DFT results

second intermediate in the aqueous cleavage of the Si-C bond of Si(OH)3-CH2Si(OH)3 (a cluster model of SiC or SiCO) by acid hydrolysis with H3O⁺, 3 further explicit waters, etchant at 1 mol/L, dissociative path; at this point: with the bond broken and nothing in its place by ωB97M-V/SMD//B3LYP-D4 → intrinsic atomic orbital charge on the central Si 1.94 e, intrinsic atomic orbital charge on the leaving C -0.94 e
the third transition state in the aqueous cleavage of the Si-Ge bond of Si(OH)2-Ge on an edge of a ten-atom cage cut from silicon and capped with H, as on a (100) face, with Si elsewhere (a cluster model of SiGe) by HF, 3 further explicit waters, etchant at 1 mol/L, associative path; at this point: 2 H transfers by ωB97M-V/SMD//B3LYP-D4 → intrinsic atomic orbital charge on the central Si 1.61 e, intrinsic atomic orbital charge on the leaving Ge -0.29 e